CsGeI<sub>2</sub>Br (space group Pmm2, No. 25) was studied in SCAN (remark: doubtful: it includes the strain energy of another functional's geometry), where its energy per atom referenced to the Pmmm atomic arrangement equals 11.93 meV/atom.

Within DFT-PBEsol, NaRb<sub>3</sub>H<sub>4</sub> (space group C2, No. 5) (remark: doubtful: it includes the strain energy of another functional's geometry) is found to have an energy per atom referenced to the Pmmm atomic arrangement of -6.913 meV/atom.